Compound & System & Theory & Remark & Electron Schottky barrier shift (positive if the effective work function rises) [eV] \\
\hline
O interstitial in an Pt(111)/amorphous HfO$_{2}$/Pt(111) stack & embedded 2.9 Å in the electrode at interface 1, 9.9×10¹³ cm⁻² & r2SCAN & one site in one model; only its sign was checked against measurements & 0.00 \\